{"compound": "Ba2GaBiAs", "space_group": "P21/m", "method": "r2SCAN+rVV10", "C11 [GPa]": 41.3, "C12 [GPa]": 10.8, "C13 [GPa]": 19.3, "C22 [GPa]": 29.4, "C23 [GPa]": 24.8, "C33 [GPa]": 52.0}
{"compound": "LaPd2Au", "space_group": "Pmma, #51", "method": "r²SCAN", "C11 [GPa]": 169, "C12 [GPa]": 72.7, "C13 [GPa]": 70.3, "C22 [GPa]": 187, "C23 [GPa]": 88.2, "C33 [GPa]": 131}
{"compound": "Mg3Si2As4", "space_group": "C2/c, #15", "method": "r²SCAN", "C11 [GPa]": 102, "C12 [GPa]": 27.5, "C13 [GPa]": 36.6, "C22 [GPa]": 105, "C23 [GPa]": 36.8, "C33 [GPa]": 111}
{"compound": "Nb2WSi6", "space_group": "C222, #21", "method": "r²SCAN", "C44 [GPa]": 159, "C55 [GPa]": 155, "C66 [GPa]": 162}
{"compound": "C2H6NaO3PSe", "space_group": "P2_1/c, #14", "method": "r2SCAN+rVV10", "C44 [GPa]": 4.6, "C55 [GPa]": 7.1, "C66 [GPa]": 12.4, "C15 [GPa]": -0.7, "C25 [GPa]": 1.8, "C35 [GPa]": 4.2}
{"compound": "CaLaPdSi3", "space_group": "Fmmm, #69", "method": "r²SCAN", "C44 [GPa]": 36.0, "C55 [GPa]": 69.4, "C66 [GPa]": 50.3}
{"compound": "Fe2Ni", "space_group": "C2/m", "method": "r²SCAN", "C11 [GPa]": 257, "C12 [GPa]": 178, "C13 [GPa]": 107, "C22 [GPa]": 200, "C23 [GPa]": 189, "C33 [GPa]": 261}
{"compound": "MnIn(BF4)F2", "space_group": "C2", "method": "r2SCAN+U", "C46 [GPa]": 3.0}
{"compound": "V12MoGe3", "space_group": "Pmmm, #47", "method": "r²SCAN", "C44 [GPa]": 84.3, "C55 [GPa]": 76.0, "C66 [GPa]": 76.7}
{"compound": "Sr4BiNTe", "space_group": "Cmcm, #63", "method": "r2SCAN+rVV10", "C11 [GPa]": 83.6, "C12 [GPa]": 19.8, "C13 [GPa]": 22.0, "C22 [GPa]": 84.5, "C23 [GPa]": 20.9, "C33 [GPa]": 82.5}
{"compound": "C10H14Br2ClN", "space_group": "P-1, #2", "method": "r2SCAN+rVV10", "C45 [GPa]": -0.4, "C46 [GPa]": 0.6, "C56 [GPa]": 0.6}
{"compound": "C14H20N2O", "space_group": "P-1, #2", "method": "r2SCAN+rVV10", "C11 [GPa]": 19.5, "C12 [GPa]": 11.1, "C13 [GPa]": 7.8, "C22 [GPa]": 25.6, "C23 [GPa]": 9.4, "C33 [GPa]": 17.3}
{"compound": "Fe3Co", "space_group": "Immm", "method": "r²SCAN", "C44 [GPa]": 67.4, "C55 [GPa]": 119, "C66 [GPa]": 145}
{"compound": "Ca2LaBi5", "space_group": "I4/mmm, #139", "method": "r2SCAN+rVV10", "C11 [GPa]": 65.1, "C12 [GPa]": 49.0, "C13 [GPa]": 37.2, "C33 [GPa]": 81.9, "C44 [GPa]": 15.0, "C66 [GPa]": 21.9}
{"compound": "Pd3Au5", "space_group": "Cmmm, #65", "method": "r²SCAN", "C44 [GPa]": 30.5, "C55 [GPa]": 60.5, "C66 [GPa]": 59.4}
{"compound": "C3H16Cd2N2O14S3", "space_group": "P-1, #2", "method": "r2SCAN+rVV10", "C45 [GPa]": -3.7, "C46 [GPa]": -3.5, "C56 [GPa]": 0.0}
{"compound": "MgNi5P2", "space_group": "Immm, #71", "method": "r²SCAN", "C44 [GPa]": 61.3, "C55 [GPa]": 86.0, "C66 [GPa]": 76.4}
{"compound": "CaIrSi3", "space_group": "I4mm, #107", "method": "r²SCAN", "C11 [GPa]": 154, "C12 [GPa]": 89.5, "C13 [GPa]": 95.5, "C33 [GPa]": 215, "C44 [GPa]": 55.5, "C66 [GPa]": 49.7}
{"compound": "MoFeP", "space_group": "Pnma, #62", "method": "r²SCAN", "C44 [GPa]": 168, "C55 [GPa]": 162, "C66 [GPa]": 171}
{"compound": "La2ZnCoO6", "space_group": "R-3, #148", "method": "r2SCAN+U", "C11 [GPa]": 250, "C12 [GPa]": 143, "C13 [GPa]": 120, "C33 [GPa]": 287, "C44 [GPa]": 62.8, "C14 [GPa]": 8.0}
{"compound": "Sr2AgIn2", "space_group": "C2/m, #12", "method": "r²SCAN", "C11 [GPa]": 55.4, "C12 [GPa]": 26.7, "C13 [GPa]": 22.7, "C22 [GPa]": 61.7, "C23 [GPa]": 27.0, "C33 [GPa]": 59.1}
{"compound": "TiTa2Nb5", "space_group": "I4/mmm, #139", "method": "r²SCAN", "C11 [GPa]": 205, "C12 [GPa]": 151, "C13 [GPa]": 134, "C33 [GPa]": 224, "C44 [GPa]": 26.6, "C66 [GPa]": 46.5}
{"compound": "Ba2AlBiAs", "space_group": "P21/m", "method": "r2SCAN+rVV10", "C46 [GPa]": -1.8}
{"compound": "Ta2PtSe2S4", "space_group": "C2/m, #12", "method": "r2SCAN+rVV10", "C46 [GPa]": -3.1}